Computed values

1. rhombohedral CdInAsS (R3m, rhombohedral): derived from G0W0@r2SCAN theoretical abs(E_g(G0W0) − 2.3 eV) 1.26 eV
2. tetragonal potassium iodoplatinate (K2PtI6) (I4/m, tetragonal), start: r²SCAN: derived from G0W0@r2SCAN theoretical abs(E_g(G0W0) − 2.3 eV) 0.35 eV